When a neutral S vacancy (next to 3 In and 1 Sn) in MnSnIn4S8 (R3m) (28-atom cell) is calculated with DFT (LDA) (remark: not the ground state), the density of electronic states g(E) within roughly 0.4 eV on either side of the Fermi level is 0.295 states/eV per atom, the spin polarisation of the electronic states near the Fermi level is -24.72 %, the total spin moment per cell is 4.547 μB and the maximum local spin moment is 3.430 μB. When an intermetallic NiCu5Al6(010) slab (Cmmm) (12.3 Å thick film) is calculated with DFT-HSE06, the calculated E_g is 0.0 eV. We ran HISS on the (11-20) surface plane of hafnium gold nitride (HfAuN) (R-3m) (10.5 Å thick film) and found that its calculated minimum vertical band gap is 0.794 eV. When a neutral Ti vacancy (11-fold site) in Ti6CoSe2 (P31m) (27-atom cell) is calculated with r2SCAN+rVV10, the density of electronic states g(E) within roughly 0.4 eV on either side of the Fermi level is 0.812 states/eV per atom. When tetragonal perovskite SnTiO3 (P4mm) is calculated with DFT-r2SCAN, the median optical transition energy E_med is 6.213 eV. When Ga8PAs6Sb (Cm) is calculated with DFT-r2SCAN, the calculated largest gap near E_F is 0.563 eV and the calculated HOMO-LUMO gap is 0.563 eV. When an O atom occupying a N lattice site (ON) (site 1 of 2) in magnesium tungsten nitride (Mg3WN3) (Cmcm) (16.7% O substitution) is calculated with r2SCAN+rVV10, the calculated largest gap near E_F is 0.600 eV and the calculated HOMO-LUMO gap is 0.000 eV. When an intermetallic Co2Cu5(100) slab (Immm) (4.9 Å thick film) is calculated with DFT-PBEsol, the calculated E_g is 0.0 eV. We ran r2SCAN+rVV10 on niobium iron sulfide (NbFeS5) (P21/m) (remark: doubtful; without LO-TO splitting) and found that its top zone-centre optical mode is 587 cm^-1. We ran DFT-PBEsol on Mn substituting for Pd in Pd2NiTe4 (C2/m) (1 in 8) and found that its density of electronic states g(E) within roughly 0.4 eV on either side of the Fermi level is 0.585 states/eV per atom, its spin polarisation of the electronic states near the Fermi level is -4.48 %, its total spin moment per cell is 2.786 μB and its maximum local spin moment is 3.014 μB. When a neutral vacant S site (VS) (site 1 of 3) in Ti2Pt2S3Se5 (Pm) (24-atom cell, chemical potentials of the pure elements) is calculated with BEEF-vdW (remark: doubtful: it includes the strain energy of another functional's geometry), the defect formation energy is 2.7 eV. We ran PET-OMAD-S (machine-learned potential) on a Hg atom occupying an Al lattice site (HgAl) (site 6 of 6) in Ga2Al6N7P (P3m1) (1 out of 18) and found that its substitutional energy is 4.8 eV. When Sc3Si2 (P4/mbm) is calculated with DFT (LDA), the density of electronic states g(E) within roughly 0.4 eV on either side of the Fermi level is 0.934 states/eV per atom. We ran DFT-r2SCAN on the (11-20) surface plane of zirconium platinum germanide (ZrPtGe) (P63mc) (6.4 Å thick film) and found that its E_vac − E_F is 4.4 eV. We ran DFT (LDA) on an In4GaAs4Sb(010) slab (Cm) (6.5 Å thick film) and found that its IP is 5.0 eV. When an intermetallic Co3Ni2(10-11) slab (R-3m) (6.3 Å thick film) is calculated with DFT-r2SCAN, the density of electronic states g(E) within roughly 0.2 eV on either side of the Fermi level is 0.962 states/eV per atom, the spin polarisation of the electronic states near the Fermi level is -69.60 % and the maximum local spin moment is 2.061 μB. When the (101) surface plane of lanthanum chromium nitride (La3Cr2N6) (I4/mmm) (3.7 Å thick film) is calculated with DFT-r2SCAN (remark: doubtful), the magnetization M is 0.3 μB/atom. We ran DFT-r2SCAN on the (10-10) surface plane of manganese aluminum oxide (Mn2AlO6) (P-31m) (12.2 Å thick film) and found that its magnetization M is 0.6 μB/atom. We ran r2SCAN+D3(BJ) on the (100) surface of TiNbO4 (Pmma) (5.8 Å film) and found that its IP is 4.0 eV. We ran DFT-r2SCAN on the (110) surface plane of platinum selenide (PtSe) (P42/m) (11.9 Å thick film) and found that its nearest-neighbor distance averaged over all atoms is 2.421 Å, its vertical distance between the film's topmost and bottommost nuclei is 11.09 Å and its shortest nearest-neighbor distance is 2.390 Å. When intermetallic FeRh5Pt4 (P4/mmm) is calculated with DFT-PBEsol (remark: not the ground state), the compression modulus is 272 GPa. When an In atom occupying an Al lattice site (InAl) (site 3 of 4) in intermetallic TiNi2Al5 (P2/m) (1 out of 20) is calculated with DFT-r2SCAN, the substitutional energy is 1.0 eV. We ran DFT-HSE06 on an As atom occupying a Ge lattice site (AsGe) (next to 5 Ge, 2 Mo and 3 Ti) in titanium molybdenum germanide (TiMo2Ge6) (C222) (1 out of 24) and found that its substitutional energy is 0.2 eV. When a CuIn2AsTe2(100) slab (I-4m2) (6.5 Å thick film) is calculated with DFT-r2SCAN (remark: doubtful), the E_vac − E_F is 4.5 eV. When the (100) surface plane of aluminum molybdenum oxide (Al2MoO6) (P42/mnm) (6.7 Å thick film) is calculated with GW (G0W0 from r2SCAN), the calculated E_g is 3.2 eV. When a Ga atom occupying a Pt lattice site (GaPt) in intermetallic BaPtCu (P-6m2) (1 out of 8) is calculated with OFR2, the density of electronic states g(E) within roughly 0.4 eV on either side of the Fermi level is 0.458 states/eV per atom. When RhPtNi2 (P4mm) is calculated with vdW-DF2 (remark: doubtful: it includes the strain energy of another functional's geometry), the formation energy is 0.2 eV per atom. We ran DFT-HSE06 on an intermetallic MoRhCo2(11-20) slab (P3m1) (5.3 Å thick film) and found that its density of electronic states g(E) within roughly 0.2 eV on either side of the Fermi level is 0.384 states/eV per atom, its spin polarisation of the electronic states near the Fermi level is 3.64 % and its maximum local spin moment is 2.247 μB. We ran DFT-HSE06 on an As atom occupying a Si lattice site (AsSi) in gamma-Mg2SiO4 (1 out of 8) and found that its calculated largest gap near E_F is 3.205 eV, its calculated HOMO-LUMO gap is 1.613 eV, its total spin moment per cell is 1 μB and its maximum local spin moment is 0.193 μB. Experimentally, undoped Mg2SiO4 (forsterite, Pnma) has a band gap of 8.4 eV (single crystal). When an intermetallic RhSn2(101) slab (I4/mcm) (8.5 Å thick film) is calculated with r2SCAN+SOC, the E_surf is 0.8 J/m2. When intermetallic LaIr2In2 (I4/mmm) is calculated with BEEF-vdW, the density of electronic states g(E) within roughly 0.2 eV on either side of the Fermi level is 0.773 states/eV per atom. When barium calcium zinc arsenide (BaCaZnAs2) (Cmc21) is calculated with DFT-HSE06, the average volume per atom is 27 Å^3/atom.